First-principles data

We ran DFT-r2SCAN on rhombohedral InGa₃Al₃As₇ in R3m (ε_biax = -0.75% in the (0001) plane) and found that its mean electron mass is 0.08 m_e. When YCuS2 in P3m1 is calculated with DFT-PBEsol, the mean electron mass is 0.66 m_e. When tetragonal SrLiTeF in P4/nmm is calculated with DFT-HSE06 (remark: doubtful), the mean electron mass is 0.37 m_e. When monoclinic Ba₂Sr₂SnGeS₈ in Pm is calculated with DFT-r2SCAN (remark: doubtful: two programs disagree under PBEsol), the mean electron mass is 0.64 m_e. When Na2H4InO4Cl in P4/nmm is calculated with DFT-PBEsol, the mean electron mass is 0.46 m_e. We ran DFT (LDA) on trigonal Ga₇AlSe₈ in P3m1 and found that its mean electron mass is 0.12 m_e. We ran LDA+U on trigonal SrMoTeO₆ in P312 (remark: doubtful) and found that its mean electron mass is 1.98 m_e. We ran DFT-r2SCAN on tetragonal MgCu₂HfTe₄ in I4̄2m and found that its mean electron mass is 0.45 m_e. When orthorhombic magnesium orthogermanate (Mg₂GeO₄) in Imma is calculated with DFT-r2SCAN, the mean electron mass is 0.38 m_e. When trigonal KAg₃ZnC₆N₆ in P312 (fixed KAg₃CdC₆N₆ cell) is calculated with DFT-PBEsol (remark: doubtful: it relaxed to a cell whose proportions differ from the given one's by over 8%), the mean electron mass is 0.55 m_e. We ran DFT-r2SCAN on monoclinic Sr₃RhC₃P₂N in Pm (remark: doubtful: the gap is so narrow that the bands may be inverted) and found that its mean electron mass is 2.29 m_e. When CaC2 in I4/mmm (+1.5% biaxial strain in the (001) plane) is calculated with DFT-PBEsol, the mean electron mass is 0.44 m_e. When orthorhombic BeSiN2 in Pna21 (+1.5% biaxial strain in the (001) plane, other dimensions held) is calculated with rSCAN, the mean electron mass is 0.48 m_e. When rocksaline MgWN₂ is calculated with DFT-r2SCAN (remark: doubtful: two programs disagree under PBEsol), the mean electron mass is 0.48 m_e. When orthorhombic Cs₄Ag₂AsP in Amm2 is calculated with mBJ (remark: doubtful), the mean electron mass is 0.44 m_e. We ran DFT-r2SCAN on rhombohedral Ag₃NbSe₃Te in R3m and found that its mean electron mass is 1.18 m_e. We ran mBJ on AlBNP in C2/m (at 10 GPa) and found that its mean electron mass is 0.58 m_e. We ran HSE12 on β-tetrathiafulvalene (C₆H₄S₄) (under 1 GPa) (remark: doubtful) and found that its mean electron mass is 2.12 m_e. When rhombohedral CB₄Cl₆O in R3m (under 1 GPa) is calculated with r2SCAN+D3(BJ) (remark: doubtful), the mean electron mass is 1.93 m_e. We ran TASK on trigonal HgCd₃S₃Te in P3m1 and found that its mean electron mass is 0.15 m_e. We ran DFT-r2SCAN on orthorhombic Al₂PoTe₂ in Imm2 (remark: doubtful) and found that its mean electron mass is 0.38 m_e. When orthorhombic carbon dioxide (CO₂) in Pbcn is calculated with r2SCAN-L, the mean electron mass is 0.74 m_e. We ran DFT-PBEsol on orthorhombic silver thioarsenate (Ag₃AsS₄) in Pmn2₁ (+2% biaxial strain in (100), no Poisson relaxation) (remark: doubtful: the gap is so narrow that the bands may be inverted) and found that its mean electron mass is 0.07 m_e. We ran DFT-PBEsol on orthorhombic scandia (Sc₂O₃) in Pbcn (fixed In₂O₃ cell) and found that its mean electron mass is 1.58 m_e.